Calculated properties

Task: estimate the HSE06 result for a V_O+2H complex in a-InGaZnO4 (mean over sites) (remark: a learned potential made the glass; not checked against measurements; the RPA puts such levels lower in energy; some of its traps are shallow in r2SCAN, and may ionise in a larger cell).
Answer: (2+/0) CTL below the CBM -0.58 eV and Ec − E(+2/0), both charge states taken after any downhill hop -0.49 eV

Q: What does r2SCAN give for interstitial O in non-crystalline In-Ga oxide of metal ratio In:Ga = 3:1 (at a site where it rests at charge 0 as a peroxide ion, with O bonded to In at 2.11 Å, In at 2.13 Å, and O bonded to In at 2.12 Å, Ga at 2.14 Å) (remark: a learned potential made the glass; not checked against measurements, and a related check on crystals missed; a single hole may be bound too weakly; one site in one model; includes a lasting rearrangement of the glass)?
A: The (0/−) CTL below the CBM is 0.49 eV and the (0/−) CTL above the VBM is 0.80 eV.

Q: What does r2SCAN give for the Cl-for-O substitution in amorphous In-Zn oxide with 1 In to every 3 Zn (mean over sites) (remark: a learned potential made the glass; not checked against measurements; some sites trap no further electrons; some of its traps are shallow in r2SCAN, and may ionise in a larger cell)?
A: The (+/−) CTL below the CBM is -1.44 eV.

Q: What does HSE06 (relaxed in HSE06) give for the Cl-for-O substitution in amorphous Ga-Zn oxide with 2 Ga to every 1 Zn (at an O site originally bonded to Ga at 1.84 Å, Ga at 1.88 Å, Zn at 1.96 Å) (remark: a learned potential made the glass; not checked against measurements; one site in one model; includes a lasting rearrangement of the glass)?
A: The (+/−) CTL below the CBM is -0.24 eV.